Task: estimate the r2SCAN+rVV10//rev-vdW-DF2 result for AlH(CH3)2(ads) → Al(CH3)2(ads) + H(ads) on Al-terminated Al3Ti(110), CH3CH(CH3)O-precovered at 3.6 nm⁻² (slab cell with a surface area of 1.4 nm²) (remark: this method puts whole depositions too far uphill; the layer rearranges into a higher form than its reference, and a lower one may exist; an adsorbed state may be short-lived).
Answer: reaction energy (each species adsorbed separately) -0.94 eV

Task: estimate the RPBE//rev-vdW-DF2 result for the reaction SiFI2* → SiFI* + I* on Mo/Si-terminated tetragonal MoSi2(110) (remark: not checked against measurements).
Answer: reaction energy (each species adsorbed separately) 0.15 eV

Q: What does optB88-vdW//rev-vdW-DF2 give for AlH3(N(CH3)3)(a) → AlH2(N(CH3)3)(a) + H(a) on NiAl (100) with Al termination (remark: this method puts whole depositions too far uphill)?
A: The reaction energy (each species adsorbed separately) is 0.06 eV.

Task: estimate the optB88-vdW//rev-vdW-DF2 result for CH3CCH2* → CH2CCH2* + H* on Hf/N-terminated HfN(100) (remark: not checked against measurements).
Answer: reaction energy (each species adsorbed separately) -0.22 eV

Q: What does rev-vdW-DF2//r2SCAN+rVV10 give for the ligand transfer F* + Hhfac → hfac* + HF, which hands hfac to a top Sn atom (originally bonded to 5 O and 1 F) on fluorinated rutile SnO2(110), with 9.3 F per nm² (1.29 nm² cell) (remark: not checked against measurements; its electronic state is in doubt; sensitive to the slab's thickness)?
A: The reaction energy (from the separated reactants to the separated products) is 0.58 eV and the desorption energy of the gaseous product is 0.31 eV.

Task: estimate the HSE06-D3(BJ)//r2SCAN+rVV10 result for the reaction O-Al(NMe2)2* + H2O → O-Al(NMe2)(OH)* + HNMe2 (co-reactant's ligand exchange; following O-H* + Al(NMe2)3 → O-Al(NMe2)2* + HNMe2; the grafted Al is bonded to one O and one OH of the surface) on low-cristobalite SiO2(101) carrying 4.9 single (Q³) SiOH groups per 100 Å² (A_cell = 1.63 nm²) (remark: not checked against measurements; other bonds change too).
Answer: reaction energy (from the separated reactants to the separated products) -2.22 eV

Task: estimate the RPBE//rev-vdW-DF2 result for cyclo[C(O)CCH2CHCHCHCHCH]_ad + O_ad → cyclo[C(O)CCH2CHCHCCHCH]_ad + OH_ad on the (100) surface of Rh (remark: not checked against measurements).
Answer: reaction energy (each species adsorbed separately) -0.28 eV

Task: estimate the HSE06-D3(BJ)//r2SCAN+rVV10 result for the reaction In (second layer) + Ge (top layer) → In (top layer) + Ge (second layer) (direct exchange between the top two layers; the two bonded atoms swap places directly, with no adatom or vacancy to help) on clean Ge(001)-(2×1) surface (in-plane supercell area 2.56 nm²) (remark: not checked against measurements; the reference surface relaxed to a lower form).
Answer: reaction energy -0.48 eV and reaction energy (to the product, at the best site found) -0.58 eV

Q: What does RPBE//rev-vdW-DF2 give for the reaction AlH(hfac)* → Al(hfac)* + H* on Al/Cu-terminated θ-CuAl2(101) (hfac: hexafluoroacetylacetonate) (remark: this method puts whole depositions too far uphill)?
A: The reaction energy (each species adsorbed separately) is -0.01 eV.

Task: estimate the r2SCAN+rVV10 result for the reaction AsH2C(CH3)3(g) → AsHC(CH3)3* + H* (dissociative adsorption) at two top atoms that face each other across a trough (bare Si and bare Si) on H-covered Si(110) surface, apart from the reacting sites (in-plane supercell area 1.25 nm²) (remark: not checked against measurements).
Answer: reaction energy (from the separated reactants to the product) -2.64 eV

Q: What does rev-vdW-DF2 on r2SCAN+rVV10 geometries give for the reaction Si-O + H2S → Si-SH + H-O of one molecule with one Si-O bond in amorphous Si2N2O (at one 1.64 Å bond picked as typical, with the attacked Si bonded to 1 O and 3 N, and the leaving O to 2 Si at an angle of 133° to the bond) (remark: the same calculation in r2SCAN+rVV10 missed its lab check on reaction energies; a learned potential made the glass; the attacked bond doesn't fully break)?
A: The reaction energy (from the free gas and the empty glass, negative if favourable) is 2.44 eV.

Q: What does optB88-vdW//rev-vdW-DF2 give for the reaction CH3O* → CH3* + O* on Si-terminated HfSi(210) (axes b < c < a) (remark: not checked against measurements)?
A: The reaction energy (each species adsorbed separately) is -0.85 eV.

Q: What does optB88-vdW//rev-vdW-DF2 give for the reaction Al(CH3CH(CH2)CH3)2F* → Al(CH3CH(CH2)CH3)2* + F* on Al-terminated Ni2Al3(10-11) (remark: this method puts whole depositions too far uphill)?
A: The reaction energy (each species adsorbed separately) is 0.26 eV.

Q: What does optB88-vdW//rev-vdW-DF2 give for loss of one Cl atom from adsorbed SiCl2OH to the surface, forming SiClOH* and Cl*, on Si-terminated Mo5Si3(110) (remark: not checked against measurements)?
A: The reaction energy (each species adsorbed separately) is -0.46 eV.

Q: What does r2SCAN+rVV10//rev-vdW-DF2 give for CH3C(O)2CHC(CH2)O* → CH3C(O)2CHC(CH)O* + H* on Ir(100) (remark: not checked against measurements)?
A: The reaction energy (each species adsorbed separately) is -0.03 eV.

Q: What does optB88-vdW//rev-vdW-DF2 give for the reaction Cu(CH3CH(CH2)CH3)* + H* → Cu* + CH3CH(CH3)CH3* on Al/Cu-terminated η2-CuAl(001) (axes b < c < a) (remark: this method puts whole depositions too far uphill)?
A: The reaction energy (each species adsorbed separately) is 0.04 eV.